Formula; Symmetry; Case; Functional; Work function φ [eV]; expt.
hcp Ag; P63/mmc; (10-11) face, 10.9 Å thick layer; PBEsol+D3(BJ); 4.4; Ag (Fm-3m): work function 4.74 eV